crystal; symmetry; system; method; density of states within about 0.2 eV of the Fermi level [states/eV per atom]
BaMgIn3; I-4m2, no. 119; ε_[100] = -0.75%, uniaxial; r2SCAN; 0.304